Calculated properties

When an isolated slab with 8 metal-atom layers built from bulk antipolar Pbca Hf0.5Zr0.5O2 in the (210) orientation (Miller indices referred to a 10.0 × 5.2 × 5.1 Å cell, alternating Hf and Zr planes, 3 H2O adsorbed per 73 Å² cell on each surface) is calculated with r²SCAN+rVV10 (remark: not checked against measurements; sensitive to the arrangement of H), the magnitude of the difference between its faces' vacuum levels is 0.08 eV and the change in ionisation energy from the bare film (from the bulk band edge, mean of both faces) is 0.35 eV.